{"formula": "α-cristobalite SiO2(101) with 4.9 single silanols per nm²", "case": "band of the O-H stretch of hydrogen-bonded OH bonded to Si (one mode per cell) at the reacting site before the step O-Hf(OMe)3* + H2S → O-Hf(OMe)2(SH)* + MeOH (earlier: Hf(OMe)4 monomer binds at O-H and loses OMe as MeOH), 1.6 nm² cell", "xc": "r2SCAN+rVV10", "remark": "such values missed their lab check in r2SCAN+rVV10", "band position (harmonic approximation) [cm-1]": 3384, "harmonic vibrational frequency upon H-to-D isotopic substitution [cm-1]": 2473}